Simulation summary

The reaction N-H* + MoCl5 → N-MoCl4* + HCl at a full inhibitor layer of 2,2,6,6-tetramethyl-3,5-heptanedione (enol) (bound by Hthd + NH2* → C11H19O2* + NH3; 1.7 per nm²), less one molecule per cell, on amorphous Si3N4 with 4.3 NH2 and 4.3 NH per nm² (1.16 nm² cell) was studied in r2SCAN+rVV10 (remark: an unconfirmed saddle; one patch of a glass that a learned potential made; the reference layer relaxed to a lower form; the slab has a lower form), where its interatomic distance between the reacting molybdenum and nitrogen atoms at the transition state equals 1.90 angstrom, its reacting N-H distance at the transition state (shorter of two) equals 1.05 angstrom, its d$_{long}$(N-H) of the reacting pairs at the TS equals 3.06 angstrom, its interatomic distance between the reacting molybdenum and chlorine atoms at the transition state equals 2.94 angstrom and its interatomic distance between the reacting hydrogen and chlorine atoms at the transition state equals 2.00 angstrom.

The reaction [C2H2N3]* + MoO2Cl2 → Cl* + [C2H2N3]MoO2Cl* at a full inhibitor layer of 1,2,4-triazole (bound by triazole → C2H2N3* + ½ H2; 5.6 per nm²), less one molecule per cell, on TiN (100), bare (in-plane cell area 1.78 nm²) was studied in r2SCAN+rVV10, where its interatomic distance between the reacting molybdenum and nitrogen atoms at the transition state equals 2.67 angstrom, its interatomic distance between the reacting chlorine and titanium atoms at the transition state equals 3.81 angstrom, its interatomic distance between the reacting molybdenum and chlorine atoms at the transition state equals 2.45 angstrom and its interatomic distance between the reacting nitrogen and titanium atoms at the transition state equals 2.86 angstrom.